r²SCAN+rVV10 run on β-Si3N4(0001) with NH2 at 6.0 × 10¹⁴ cm⁻² and NH at 6.0 × 10¹⁴ cm⁻², reaction N-Al(NH2)(OiPr)* + NH3 → N-Al(NH2)2* + iPrOH (co-reactant's ligand exchange; following N-H* + AlMe2(OiPr) → N-AlMe(OiPr)* + CH4 and then N-AlMe(OiPr)* + NH3 → N-Al(NH2)(OiPr)* + CH4; the grafted Al is bonded to one N and two NH2 of the surface), 1.50 nm² surface cell finished: Δμ⊥ per cell after the step vs. the surface before it (positive outward, any gas product removed) = 0.14 e Å
r²SCAN+rVV10 run on F/Ge(100)-(2×1) with F-Ge-Ge-F dimers, etch step (*Ge)2(*GeF)GeF + H2O(g) → (*Ge)2GeF(OH) + *GeHF (H2O breaking the Ge-Ge dimer bond), 1.28 nm² supercell finished: change in outward dipole moment per cell from the initial surface to the adsorbed products = 0.46 e Å
r²SCAN+rVV10 run on α-quartz SiO2(10-10) with a vicinal silanol density of 7.6 nm⁻², etch step (*O)3Si(OH) + HF(g) → (*O)2SiF(OH) + *OH (HF breaking the Si-O back bond), 1.31 nm² supercell finished: change in outward dipole moment per cell from the initial surface to the adsorbed products = -0.01 e Å
r²SCAN+rVV10 run on H/Si0.5Ge0.5(100)-(2×1) at a coverage of one H on each dimer atom, etch step (*Si)GeH3 + *Ge-H → *Si + *Ge + GeH4(g) (GeH4 leaving, with a neighbour's H; once the site has reacted with 2 H2), reaction site: Ge, initial bonds to H: 1.53, 1.53 and 1.54 Å, to Si: 2.40 Å, bond broken: 2.40 Å, cell area: 1.22 nm² (remark: may include the relief of strain in an etched pit; one random arrangement of the alloy) finished: change in supercell dipole along the outward surface normal, from the pre-reaction surface to the post-reaction surface free of gaseous products = -0.02 e Å
r²SCAN+rVV10 run on hydroxylated Al2O3(0001) of the α phase, with 15.3 bridging OH groups per nm², reaction O-H* + Si3H8 → O-SiH2(SiH3)* + SiH4 (first ligand exchange), 1.37 nm² surface cell finished: Δμ⊥ per cell after the step vs. the surface before it (positive outward, any gas product removed) = -0.42 e Å
r²SCAN+rVV10 run on Si(110), with one H on each top Si atom, etch step (*Si)(*SiH)Si(OH)2 + H2O(g) + H2O(g) → (*Si)Si(OH)3 + *SiH2 + H2O(g) (H2O breaking the Si-Si chain bond, with a second H2O as the proton's relay; once the site has reacted with 1 H2O), 1.25 nm² cell finished: difference in outward supercell dipole between the transition state and the starting surface (TS minus surface) = 0.18 e Å, change in supercell dipole along the outward surface normal, from the pre-reaction surface to the post-reaction surface free of gaseous products = 0.13 e Å